crystal; symmetry; theory; remark; magnetic moment [μB/atom]
LaAu₂; P6/mmm; r2SCAN; -; 0.0
Mg₂ZnWO₆; R3; r2SCAN; -; 0.0
Sr₂CaF₆; Immm; r2SCAN; -; 0.0
PbBi₂NiO₆; P2₁/c; r2SCAN+rVV10; -; 0.0
LiYI4; P2/m; r2SCAN; -; 0.0
Ca₂PbI₆; R3̄m; r2SCAN+rVV10; -; 0.0
Sb₂Te₂S; R3̄m; vdW-DF3-opt2; -; 0.0
MgIn₂GeN₄; I4̄2m; HSE06+D3; -; 0.0
Tl₂Hf(BO₃)₂; R3̄m; r2SCAN+rVV10; -; 0.0
Zr₃TaN₄; P6̄m2; r2SCAN; -; 0.0
In₈SbP₇; F4̄3m; r2SCAN; -; 0.0
laihunite (Fe₃Si₂O₈); -; r2SCANh; -; 0.0
hexagonal cesium manganese fluoride; -; r2SCAN+U; -; 0.0
HfTaCN; P4/mmm; r2SCAN; -; 0.0
La₆P₂Se₃S; C2/m; r2SCAN; -; 0.0
Pm15SbSe8O48; P1; r2SCAN; 4f moments left out; 0.0